Calculated properties

At the a mean-field microkinetic model on r2SCAN+rVV10//rev-vdW-DF2 (worse than guessing on published processes) level, thermal ALD of Ru on Ru(0001) from Ru(dmbd)(CO)3, then O3 (doses: 10 Pa for 2 s then 100 Pa for 10 s, with 5 s purges, dmbd: 2,3-dimethylbutadiene) (remark: this model missed its lab check; the model has no sink for the precursor's carbon, so any that stays limits growth; self-limited growth; may be a numerical spike) shows a net Ru deposition per ALD cycle at 200 °C of 1.1 atoms/nm².